Computed values

Cd6O8Zr (#225); vdW-DF2; volume 15.3 A^3/atom
Cd4HgTe5 (R3m); GGA-PBEsol (remark: without LO-TO splitting); highest Γ-point phonon frequency 157 cm^-1
Cu2LaMg2 (#139); PET-OMat-S (machine-learned potential); isotropic shear modulus μ (Hill approximation) 16.18 GPa; modulus of elasticity (Hill average) 44.10 GPa; second-order elastic constant C11 63.39 GPa; second-order elastic constant C12 51.37 GPa; second-order elastic constant C13 43.08 GPa; second-order elastic constant C33 82.60 GPa
Mo5W (#123), using the Ta5W cell parameters; r²SCAN; mean density of states in a window of roughly ±0.2 eV centred on E_F 0.552 states/eV per atom; direction-averaged Drude plasma frequency 6.962 eV; bare in-plane plasma frequency ω_p,ab 7.000 eV; bare c-axis plasma frequency ω_p,c 6.884 eV; ⟨ρλ⟩ (orientational average) 8.021 10⁻¹⁶ Ω m²; basal-plane ρλ 8.016 10⁻¹⁶ Ω m²
NiAg4 (I4/m); EAM (force field); second-order elastic constant C44 57.53 GPa; frequency of the highest optical mode at Γ in the computed cell 177.4 cm^-1; VRH Poisson's ratio 0.358; longitudinal sound velocity v_l (polycrystalline) 4.035 km/s; S-wave velocity of the polycrystalline material 1.897 km/s; Debye temperature Θ_D from the average sound velocity 251.7 K
Ag2AuCl6Na3 (#12); BEEF-vdW; electron effective mass m* 0.60 m₀
CdGaSbS (R3m), -2.4% biaxial strain in the (11-20) plane, other dimensions held; HSE06; mean nearest-neighbor separation 2.439 Å; d_min(Ga–first shell) 2.306 Å; longest Ga–X distance (X = first-shell neighbor) 2.588 Å
ordered Sn0.5Si0.5P (#122); vdW-DF2; volume 24.6 A^3/atom
Sr2ZrTiO6 (Pm); r2SCAN+D3(BJ)-ATM; m_h* (harmonic average over directions) 2.970 m₀; frequency of the highest optical mode at Γ in the computed cell 838.6 cm^-1; excess enthalpy over a mechanical mixture of P21/m SrTiO3 and P21/m SrZrO3 8.731 meV per atom
AgCaGaTe3 (#8); LDA; calculated smallest valence-to-conduction band gap at the same k-point 0.299 eV
Ti6HfV2In3 (Cmmm); LDA; mean density of states in a window of roughly ±0.4 eV centred on E_F 1.252 states/eV per atom
SrCuP (F-43m); MACE-MPA-0+D3(BJ) (machine-learned potential); volume 22.2 A^3/atom
GaAlB2N4 (Pm); r²SCAN; bulk modulus B_0 270 GPa
GaMg2N4P (#31), (001)-plane biaxial strain: -0.8%; r²SCAN; volume 10.9 A^3/atom
AlGaN4Sc2 (#123); PET-OMat-S+D3(BJ) (machine-learned potential); lowest optical-branch frequency at the BZ center (negative for an imaginary mode) 116.2 cm^-1
Ga2La3Zn (#123); GGA-PBEsol; basal-plane ρλ 15.98 10⁻¹⁶ Ω m²; bulk resistivity × MFP, c direction 16.13 10⁻¹⁶ Ω m²; VRH Poisson's ratio 0.305; longitudinal sound velocity v_l (polycrystalline) 3.599 km/s; S-wave velocity of the polycrystalline material 1.907 km/s; Debye temperature Θ_D from the average sound velocity 215.9 K